| formula | system | theory | remark | quadrupole coupling eQVzz/h of ⁴⁷Ti [MHz] |
|---|---|---|---|---|
| rutile (titanium dioxide) | vanadium replacing Ti, charge -1, spin 1, about D2h symmetry, nucleus: Ti with 6 O at 1.93 to 2.00 Å, 3.57 Å from the atom with the most spin, mean of 4 alike | DD-PBE0 on HSE06 geometries | not checked against measurements | -19.5 |